Compound; Space group; Method; Result
LaIrCuIn5; Imm2; DFT-r2SCAN; "intensity reflection coefficient at 450 nm 57 %; intensity reflection coefficient at 550 nm 58 %; intensity reflection coefficient at 633 nm 60 %; intensity reflection coefficient at 650 nm 61 %"
orthorhombic lead(II) metavanadate; #62; DFT-r2SCAN; electron effective mass m* 6.90 m_e